{"formula": "gaseous Cr(CO)4", "case": "name: tetracarbonylchromium", "xc": "r²SCAN-D4//ωB97X-D3(BJ)", "adiabatic electron affinity [eV]": 2.01}
{"formula": "gaseous SbCl2(thf)", "case": "name: dichloro(tetrahydrofuran)antimony", "xc": "ωB97M-V//ωB97X-D3(BJ)", "remark": "not checked against measurements", "adiabatic electron affinity (the anion is in loosely held pieces) [eV]": 1.89}
{"formula": "gaseous Cu(NH3)", "case": "name: amminecopper", "xc": "ωB97M-V//ωB97X-D3(BJ)", "remark": "not checked against measurements", "adiabatic electron affinity (the anion is in loosely held pieces) [eV]": 0.81, "anion vertical detachment energy (the anion is in loosely held pieces) [eV]": 1.33}
{"formula": "gaseous AlMe2(iPr-amd)", "case": "name: (N,N'-diisopropylacetamidinato)dimethylaluminium", "xc": "r²SCAN-D4//ωB97X-D3(BJ)", "remark": "not checked against measurements; the ion is at best metastable; a dipole-bound anion wouldn't show in this basis", "adiabatic electron affinity [eV]": -0.47}
{"formula": "gaseous Ni(CO)3", "case": "name: tricarbonylnickel", "xc": "PBE0-D3(BJ)//ωB97X-D3(BJ)", "adiabatic electron affinity [eV]": 1.21}
{"formula": "gaseous Al(EtCp)Me2", "case": "name: (ethylcyclopentadienyl)dimethylaluminium", "xc": "CCSD(T)//ωB97X-D3(BJ)", "remark": "not checked against measurements; the ion is at best metastable", "adiabatic electron affinity (the anion is rearranged) [eV]": 0.04, "anion vertical detachment energy (the anion is rearranged) [eV]": 1.12}
{"formula": "gaseous FeCp(CO)", "case": "name: carbonyl(cyclopentadienyl)iron", "xc": "B2GP-PLYP-D3(BJ)//ωB97X-D3(BJ)", "remark": "not checked against measurements; spin-contaminated; this method's vertical and adiabatic electronic energies are in an impossible order, so at least one is poor", "adiabatic electron affinity [eV]": 0.91, "anion vertical detachment energy [eV]": 0.66}
{"formula": "gaseous MgCp(tBu)", "case": "name: (tert-butyl)(cyclopentadienyl)magnesium", "xc": "B2GP-PLYP-D3(BJ)//ωB97X-D3(BJ)", "remark": "not checked against measurements; the ion is at best metastable", "adiabatic electron affinity [eV]": 0.00, "anion vertical detachment energy [eV]": 0.47}
{"formula": "gaseous AlMe2(hmds)", "case": "name: (bis(trimethylsilyl)amido)dimethylaluminium", "xc": "PBE0-D3(BJ)//ωB97X-D3(BJ)", "remark": "not checked against measurements; the ion is at best metastable", "adiabatic electron affinity [eV]": 0.06, "anion vertical detachment energy [eV]": 1.17}
{"formula": "gaseous SbCl(OiPr)", "case": "name: chloro(isopropoxo)antimony", "xc": "ωB97M-V//ωB97X-D3(BJ)", "remark": "not checked against measurements", "adiabatic electron affinity [eV]": 1.55}
{"formula": "gaseous AlCl2(iPr-amd)", "case": "name: dichloro(N,N'-diisopropylacetamidinato)aluminium", "xc": "PBE0-D3(BJ)//ωB97X-D3(BJ)", "remark": "not checked against measurements; the ion is at best metastable; a dipole-bound anion wouldn't show in this basis", "adiabatic electron affinity [eV]": 0.00}
{"formula": "gaseous Sn(OH)(iPr-amd)", "case": "name: (N,N'-diisopropylacetamidinato)(hydroxo)tin", "xc": "PBE0-D3(BJ)//ωB97X-D3(BJ)", "remark": "not checked against measurements; the ion is at best metastable; a dipole-bound anion wouldn't show in this basis", "adiabatic electron affinity [eV]": 0.00}
{"formula": "gaseous WO2", "case": "name: tungsten dioxide", "xc": "r²SCAN-D4//ωB97X-D3(BJ)", "adiabatic electron affinity [eV]": 2.10}
{"formula": "gaseous Sc(OAc)3", "case": "name: tris(acetato)scandium", "xc": "PBE0-D3(BJ)//ωB97X-D3(BJ)", "remark": "not checked against measurements; the ion is at best metastable", "adiabatic electron affinity [eV]": -0.18, "anion vertical detachment energy [eV]": 1.55}
{"formula": "gaseous Rh(CO)(thf)", "case": "name: carbonyl(tetrahydrofuran)rhodium", "xc": "ωB97M-V//ωB97X-D3(BJ)", "remark": "not checked against measurements", "adiabatic electron affinity [eV]": 0.57}